compound; case; theory; remark; result
cyclo[C(CH2CH2)CHCHCHCHCH](ads) on Ru(10-15); -; rev-vdW-DF2; -; "nearest surface Ru distance from adsorbate C 2.10 angstrom; r_max(C–C), adsorbate-internal bonds 1.53 angstrom"
amorphous InGaZnO4 with a low mass density of 5.24 g cm⁻³; In atom (bonded to 5 O at 2.02 to 2.38 Å), quenched sample no. 3, free of defects; r2SCAN; "such values missed their lab check, which had only other elements; a learned potential made the glass"; "C_Q(¹¹⁵In) -371 MHz; asymmetry parameter η of the electric field gradient tensor 0.58"
(111)-oriented Si surface capped with Cl atoms; reaction SiH3(g) + Cl* → SiH3Cl(g) (abstraction by a radical) at a surface Si atom, periodic cell with a 1.15 nm² cross section; r2SCAN+rVV10; not checked against measurements; "binding energy of the reactant to the surface (negative if bound) -0.15 eV; energy of the separated products relative to the separated reactants -0.51 eV; energy of the adsorbed products relative to the separated reactants, prior to desorption -0.80 eV; desorption energy E_des of the gaseous product 0.30 eV"
SiOCH, modeled as methylated amorphous SiO2 with 2.8 Si-CH3 and 1.4 OH per nm²; bis(diethylamino)silane adsorbed, lateral cell area 1.45 nm², under 10 Pa of gas; transition-state theory on r2SCAN+rVV10; "not checked against measurements; one patch of a glass that a learned potential made; the slab may have a lower form"; base-10 logarithm of the equilibrium fractional coverage of the intact adsorbate at 250 °C, without reactions -6.3
gaseous [Al(nPr)3]2; -; PBE0-D3(BJ); -; "electric dipole moment 0.13 D; HOMO eigenvalue -6.73 eV; calculated HOMO-LUMO separation 6.42 eV; zero-point correction 1476.1 kJ mol⁻¹; S°_298 812 J/(mol K); harmonic frequency of the strongest IR band 3110 cm⁻¹"
the reaction Pt(CH3)2(CO)2* → Pt(CH3)2(CO)* + CO* on Si-terminated PtSi(011) (axes b < a < c); -; RPBE//rev-vdW-DF2; this method puts whole depositions too far uphill; reaction energy relative to isolated adsorbed species, without coadsorbate interactions -0.05 eV
a-HfO2 (6.7 OH/nm²); "reaction Hf(NEtMe)4 → HfC12H32N4(H)* (in which the surface's O-H bond parts, with what it took from the surface in brackets; Hf(NEtMe)4 = tetrakis(ethylmethylamido)hafnium) at a full inhibitor layer of (dimethylamino)trimethylsilane (bound by SiMe3(NMe2) + H* → SiC3H9* + C2H7N; 2.5 per nm²), less one molecule per cell,, lateral cell area 1.19 nm², under 10 Pa of gas"; transition-state theory on r2SCAN+rVV10; "not checked against measurements; crowded by its periodic images; one patch of a glass that a learned potential made; with estimated vibrations"; "log10 of the pre-exponential factor for the reaction from the adsorbed state in s⁻¹ at 250 °C 9.4; log10 of the surface reaction rate constant relative to the adsorbed state, k in s⁻¹, T = 250 °C 3.0"
H/Si(001)-(2×1), H-covered everywhere but the reaction site; reaction H* + Cl* → HCl(g) (recombinative desorption) at neighbouring atoms of two dimers in one row (Si-H and Ge-Cl), 2.36 nm² slab cell; HSE06-D3(BJ)//r2SCAN+rVV10 with a CCSD(T) cluster correction; "r2SCAN+rVV10 missed its lab check on barriers; a lower path may exist; the saddle may be that of another motion"; "energy barrier 2.73 eV; Ea,rev (from adsorbed products) 0.01 eV"
free pair of neutral iridium atoms; lowest state found, referenced to the free atoms; scalar-relativistic MP2; "not checked against measurements; lacks spin-orbit coupling, which matters here; far from CCSD(T), as second order isn't enough"; "two-body interaction energy at 1.6 Å separation 8.905 eV; two-body interaction energy at 1.8 Å separation -1.447 eV"
rhombohedral InGaZnO4 (R3m) with Ti substituting for 11.1% of the Ga (1.4×10²¹ dopants per cm³); ordered uncharged dopants in a crystal with separate gallium and zinc layers, r2SCAN-optimized lattice of the undoped material, spin-orbit effects ignored; HSE06 on r2SCAN geometries; this method missed its lab check; calculated doping-induced band gap change between the host-like band edges 0.008 eV
Ga0.75Sc0.25N (wurtzite), Y content 8.33% of cation sites; σ = 0, single SQS configuration, Ga32Sc12Y4N48; r2SCAN+rVV10; this method missed its lab check; "electronic dielectric constant in the basal plane 5.84; optical dielectric constant along the c-axis 5.96"
pristine molybdenum (110) substrate; "Cl atom (bonded to 3 Mo of the surface; one of 2 alike) of the adsorbed product of the step MoCl4* → MoCl3* + Cl* (earlier: MoCl5 dissociates at its bond to Cl), surface coverage 0.89 nm⁻²"; RPBE ΔSCF on r2SCAN+rVV10 geometries; "its lab check passed, but had no case like this; the product may have lower forms"; Cl 2p3/2 core-level binding energy (CLBE, Fermi-level reference, aligned to one measured peak) 199.32 eV
an isolated pair of neutral Br and Re atoms; lowest electronic state found, head-on collision, by centre-of-mass energy; scalar-relativistic PBE0; "not checked against measurements; lacks spin-orbit coupling, which matters here"; "distance of closest approach at 1 eV 1.864 angstrom; distance of closest approach at 3 eV 1.790 angstrom; distance of closest approach at 10 eV 1.637 angstrom; distance of closest approach at 30 eV 1.430 angstrom; distance of closest approach at 100 eV 1.165 angstrom"
bcc W Σ5 (310)[001] symmetrical tilt grain boundary with F impurity; solute coverage of one atom per 0.79 nm²; PBEsol; only its sign in r2SCAN was checked against measurements; solute-induced change in the work of separation per solute atom in the Rice-Wang model, lowest-energy site on either fracture surface (negative = embrittling) -4.15 eV
Bi substituting for Hf at the 180° domain wall on (010) in ferroelectric orthorhombic (Pca2_1) Hf0.5Zr0.5O2; cations ordered in alternating (001) layers, Pbca-type wall reversing the tetragonal pattern but keeping polar-layer registry, q = -1 defect on the (0, 0, 0) site of the paraelectric parent cell, one per 53 Å² of wall; r2SCAN on r2SCAN+rVV10 geometries; "not checked against measurements; uncorrected for its images' field, which can attract the wall"; "defect binding energy at the domain wall, where positive values favor binding 0.072 eV; abs(ΔE) between the two domains 0.000 eV"
surface reaction CHCHCHCHCH(ads) + O(ads) → CHCHCHCCH(ads) + OH(ads) on Cu(111); -; rev-vdW-DF2; -; "transition-state C–H bond length for the bond being broken 1.40 angstrom; r(H···O) of the newly forming bond in the transition structure 1.22 angstrom; imaginary frequency of the transition state (magnitude, rigid slab) 1409 cm⁻¹; net adsorbate charge at the transition state from Bader analysis -1.56 e; ZPE(TS) − ZPE(reactant state) -0.17 eV"